Computed values

Within rev-vdW-DF2, MoCl₃ surface species on an MoSi₂(112) slab (tetragonal, Si-terminated) (remark: this method missed its lab check on binding energies; some starts fell apart, so it may be short-lived) is found to have an adsorption free energy in the harmonic approximation at 200 °C and 10 Pa of -3.42 eV, an adsorption free energy in the harmonic approximation at 300 °C and 10 Pa of -3.13 eV and an adsorption free energy in the harmonic approximation at 400 °C and 10 Pa of -2.85 eV.
An H atom (of a hydroxyl; nearest O at 0.982 and 1.96 Å; its O has Zn at 1.98 Å (which has 4 O), In at 2.17 Å (5 O), In at 2.58 Å (5 O)) at interstitial H (charge +1; as a hydroxyl; nearest metals Zn at 2.5 Å, In at 2.6 Å, In at 2.9 Å, In at 3.1 Å and Ga at 3.2 Å) in amorphous In-Ga-Zn oxide (In:Ga:Zn = 4:2:3) was studied in HSE06 on r2SCAN geometries (remark: such values missed their lab check, which had only other elements; a learned potential made the glass), where its ²H C_Q equals 0.246 MHz and its η (EFG) equals 0.06.
Cd on Al's site in alpha-Al2O3 [R-3c] (charge -1, no free-carrier scattering, 1e20 defects/cm³, 300 K, relaxation-time approximation) was studied in PBEsol (partly with r2SCAN force constants) + T-matrix and Boltzmann transport (remark: the same calculation in r2SCAN missed its lab check on dopants that give free carriers; the defect's scattering is probably a little low; may not be converged in the phonon mesh), where its upper cutoff frequency for 50% of the cumulative phonon thermal conductivity equals 5.1 THz and its phonon MFP at 50% thermal conductivity accumulation equals 31 nm.
Within PBEsol on r2SCAN+rVV10 geometries, the W(111)/Pca2_1-ZrO₂(111)/W(111) junction in short circuit (6-cation-plane slab, tungsten in the bcc structure strained in plane to fit the ferroelectric, abrupt interfaces, no domain walls, polarization taken relative to the cubic CaF2-type phase) (remark: not checked against measurements; the electrode is strained by up to 7.2%) is found to have an electric field in the film perpendicular to the interfaces (positive in the polarisation direction) of 1.0 MV/cm.